## Li$_5$Hg$_2$Bi$_5$ (I4mm, No. 107)
r²SCAN+rVV10 results
theoretical density: 8.61 g/cm^3
cohesive energy: 2.19 eV/atom
electronic density of states at the Fermi level N(E$_F$): 0.265 per eV per atom

## PtSnS (R3)
vdW-DF3-opt2 results
net spin moment: 0.00 Bohr magnetons per atom